First-principles data

rVV10 predicts that Sn$_2$HfS$_3$Se$_3$ (P3m1) has a stiffness matrix element C13 of 14.79 GPa, a stiffness matrix element C33 of 35.92 GPa, a stiffness matrix element C44 of 9.30 GPa and a polycrystalline Poisson's ratio ν (Hill average) of 0.261.

DFT (PBEsol) gives Mg$_4$N$_2$BrI (R$\bar{3}$m) a stiffness matrix element C13 of 23.34 GPa, a stiffness matrix element C33 of 137.2 GPa, a stiffness matrix element C44 of 27.28 GPa, a polycrystalline Poisson's ratio ν (Hill average) of 0.239, an isotropic aggregate V$_P$ of 5.745 km s⁻¹ and an aggregate shear-wave velocity V$_S$ of 3.366 km s⁻¹.

DFT (PBEsol) predicts that RhWTi$_2$ (P4/mmm) has a stiffness matrix element C13 of 145.3 GPa, a stiffness matrix element C33 of 330.1 GPa, a stiffness matrix element C44 of 90.00 GPa, a ħω_p (directional average) of 4.910 eV, an in-plane Drude plasma frequency of 5.205 eV and a ρ$_{0λ}$ averaged over transport directions of 10.36 10⁻¹⁶ Ω m².

r2SCAN meta-GGA predicts that GaNbF$_6$ (P312) (remark: doubtful: it relaxed to a cell whose proportions differ from the given one's by over 8%) has a stiffness matrix element C13 of 13.10 GPa, a stiffness matrix element C33 of 31.53 GPa, a stiffness matrix element C44 of 7.90 GPa, a polycrystalline Poisson's ratio ν (Hill average) of 0.369, an isotropic aggregate V$_P$ of 2.212 km s⁻¹ and an aggregate shear-wave velocity V$_S$ of 1.009 km s⁻¹.

SG4 gives RbFr$_2$H$_3$ (I4/mmm) a stiffness matrix element C13 of 2.05 GPa, a stiffness matrix element C33 of 24.61 GPa, a stiffness matrix element C44 of 5.95 GPa, a polycrystalline Poisson's ratio ν (Hill average) of 0.178, an isotropic aggregate V$_P$ of 2.020 km s⁻¹ and an aggregate shear-wave velocity V$_S$ of 1.264 km s⁻¹.

DFT (PBEsol) gives IrCsSe$_2$ (R3m) a stiffness matrix element C13 of 35.71 GPa, a stiffness matrix element C33 of 85.80 GPa, a stiffness matrix element C44 of 28.74 GPa, a polycrystalline Poisson's ratio ν (Hill average) of 0.272, an isotropic aggregate V$_P$ of 3.662 km s⁻¹ and an aggregate shear-wave velocity V$_S$ of 2.050 km s⁻¹.

DFT (PBEsol) gives ordered PdIn$_{0.5}$Al$_{0.5}$ (P4/mmm) a stiffness matrix element C13 of 125.3 GPa, a stiffness matrix element C33 of 188.3 GPa, a stiffness matrix element C44 of 60.29 GPa, a polycrystalline Poisson's ratio ν (Hill average) of 0.360, an isotropic aggregate V$_P$ of 4.712 km s⁻¹ and an aggregate shear-wave velocity V$_S$ of 2.206 km s⁻¹.

r2SCAN meta-GGA predicts that Cu$_3$Nb (I4/mmm) has a stiffness matrix element C13 of 163.1 GPa, a stiffness matrix element C33 of 203.1 GPa, a stiffness matrix element C44 of 101.3 GPa, a polycrystalline Poisson's ratio ν (Hill average) of 0.362, an isotropic aggregate V$_P$ of 5.259 km s⁻¹ and an aggregate shear-wave velocity V$_S$ of 2.448 km s⁻¹.

DFT (PBEsol) gives GaZrSi$_2$ (I4/mmm) a stiffness matrix element C13 of 85.44 GPa, a stiffness matrix element C33 of 201.8 GPa, a stiffness matrix element C44 of 30.70 GPa and a polycrystalline Poisson's ratio ν (Hill average) of 0.379.

DFT (PBEsol) predicts that AlInMn (P4$_2$/mmc) (remark: not the ground state) has a stiffness matrix element C13 of 43.82 GPa, a stiffness matrix element C33 of 257.1 GPa, a stiffness matrix element C44 of 53.52 GPa, a largest atomic spin magnetic moment of 1.839 μ_B, a polycrystalline Poisson's ratio ν (Hill average) of 0.236 and an isotropic aggregate V$_P$ of 5.285 km s⁻¹.

DFT (PBEsol) predicts that ZrSi$_5$C$_6$ (R3) has a stiffness matrix element C13 of 93.46 GPa, a stiffness matrix element C33 of 360.5 GPa, a stiffness matrix element C44 of 124.5 GPa, a polycrystalline Poisson's ratio ν (Hill average) of 0.241, an isotropic aggregate V$_P$ of 9.889 km s⁻¹ and an aggregate shear-wave velocity V$_S$ of 5.774 km s⁻¹.

rVV10 gives K2HfI6 (R-3) a stiffness matrix element C13 of 10.81 GPa, a stiffness matrix element C33 of 23.51 GPa, a stiffness matrix element C44 of 2.49 GPa and a polycrystalline Poisson's ratio ν (Hill average) of 0.421.